Computed values

V2NbB3 (P-3m1) by PBE → density 5.899 g/cm³, mean distance to the nearest neighbour 2.181 Å, lattice constant a 3.126 Å, lattice constant c 7.557 Å, mean distance from B to its 6 nearest neighbours 2.202 Å
InSb (P3m1), neutral In-on-Sb antisite, 36-atom cell by r2SCAN (remark: doubtful) → net spin moment of the cell 0.160 μB, largest spin moment on one atom 0.014 μB